First-principles data

PBE force theorem, Monte Carlo predicts that rhombohedral CrVO3 [R-3] (transition: Néel) has a T_N (magnetic force theorem) of 153 K. Experiment gives CrVO3 (phase not stated) a Néel temperature of 163 K (approximate). DD-RSH-CAM with spin-orbit coupling gives monoclinic InSBr [P2_1/m] a calculated lowest direct band-to-band transition energy minus band gap in DD-RSH-CAM of 0.08 eV. PBE gives tetragonal BaPdGe3 [I4mm] a D_calc of 6.89 g/cm³, an energy relative to competing phases of -72 meV/atom, a cohesive energy of 3.94 eV/atom and a D(EF) of 0.37 per eV per atom. r²SCAN+rVV10 predicts that FeBr3 [P63/mcm] has a magnetic moment per atom of 0.00 Bohr magnetons per atom.